First-principles data

orthorhombic NbMoO4 in Cmmm
functional: PBE
electronic density of states near the Fermi level (within about 0.2 eV): 0.570 states/eV per atom

Al2NbRu3 in P4/mmm
functional: PBE
electronic density of states near the Fermi level (within about 0.2 eV): 0.402 states/eV per atom

orthorhombic TiVSi2 in Pmmm, +3.6% shear strain between [100] and [010]
functional: PBEsol
electronic density of states near the Fermi level (within about 0.2 eV): 0.705 states/eV per atom
average Fermi velocity: 3.777 10⁵ m/s

rhombohedral Li2V2O3Te3 in R3
functional: PBEsol
electronic density of states near the Fermi level (within about 0.2 eV): 0.323 states/eV per atom
spin polarization P close to the Fermi level: 56.45 %

monoclinic Sc2TaVAl2As2 in Pm
functional: r2SCAN
electronic density of states near the Fermi level (within about 0.2 eV): 0.302 states/eV per atom

FeB-type titanium monosilicide in Pnma, at 4 GPa
functional: PBE
electronic density of states near the Fermi level (within about 0.2 eV): 0.301 states/eV per atom

hexagonal TaGe in P63/mmc, at 4 GPa, started as NiAs type
functional: vdW-DF-cx
electronic density of states near the Fermi level (within about 0.2 eV): 0.461 states/eV per atom
average Fermi velocity: 5.709 10⁵ m/s
H − HZB: -1455 meV/atom

Fe5Pt3Ni2 in P4/mmm, +1.5% uniaxial strain along [100], other dimensions held
functional: PBEsol
electronic density of states near the Fermi level (within about 0.2 eV): 0.723 states/eV per atom
spin polarization P close to the Fermi level: -48.75 %
largest on-site spin moment: 2.795 μ_B
strain energy: 3.188 meV/atom
applied uniaxial stress (σ > 0 for tension): 5.648 GPa

monoclinic ZrPt3Si4 in Pm, +3% biaxial strain in the (001) plane, other dimensions held
functional: WC
electronic density of states near the Fermi level (within about 0.2 eV): 0.506 states/eV per atom

cubic NaPb3 in Pm-3m
functional: PBEsol
remark: doubtful
electronic density of states near the Fermi level (within about 0.2 eV): 0.505 states/eV per atom
average Fermi velocity: 5.997 10⁵ m/s

orthorhombic FePt2Ni in Pmmm, +1.2% uniaxial strain along [001]
functional: PBEsol
electronic density of states near the Fermi level (within about 0.2 eV): 1.085 states/eV per atom
average Fermi velocity: 3.104 10⁵ m/s
spin polarization P close to the Fermi level: -28.57 %
largest on-site spin moment: 2.949 μ_B
strain energy: 1.623 meV/atom
applied uniaxial stress (σ > 0 for tension): 3.281 GPa

fluorite-type cobalt disilicide in Fm-3m, +0.75% biaxial strain in the (001) plane
functional: PBEsol
electronic density of states near the Fermi level (within about 0.2 eV): 0.341 states/eV per atom
average Fermi velocity: 7.457 10⁵ m/s
strain energy: 0.979 meV/atom

orthorhombic HfZrMo2N4 in Pmm2
functional: PBE
electronic density of states near the Fermi level (within about 0.2 eV): 0.585 states/eV per atom

tetragonal SrCaAl2O6 in P4/mmm
functional: SCAN
electronic density of states near the Fermi level (within about 0.2 eV): 0.611 states/eV per atom

1T-platinum(IV) selenide in P-3m1, -3% biaxial strain in the (0001) plane, other dimensions held
functional: rev-vdW-DF2
electronic density of states near the Fermi level (within about 0.2 eV): 0.234 states/eV per atom
average Fermi velocity: 4.333 10⁵ m/s
strain energy: 28.75 meV/atom
average in-plane stress (tensile positive): -7.782 GPa

hexagonal Ti6GaBSb in P-6, +1% uniaxial strain along [0001], other dimensions held
functional: LDA
electronic density of states near the Fermi level (within about 0.2 eV): 0.711 states/eV per atom